Mo8N16Sc3 (P63/mmc) was studied in DFT (r2SCAN), where its density equals 6.83 g/cm³, its energy above competing phases equals 81 meV/atom, its cohesive energy equals 5.84 eV/atom and its states at Fermi level equals 0.34 per eV per atom.

Within DFT (r2SCAN), C5Hg6Zr6 (P-3m1) is found to have a density of 10.14 g/cm³, an energy above competing phases of 12 meV/atom, a cohesive energy of 5.05 eV/atom and a states at Fermi level of 0.28 per eV per atom.

Within DFT (r2SCAN), AuMo2N3 (P-6m2) is found to have a density of 10.59 g/cm³, an energy above competing phases of 78 meV/atom, a cohesive energy of 5.20 eV/atom and a states at Fermi level of 0.32 per eV per atom.

Ba5F12K2 (R-3m) was studied in r²SCAN+rVV10, where its density equals 4.32 g/cm³, its energy above competing phases equals 30 meV/atom and its cohesive energy equals 5.17 eV/atom.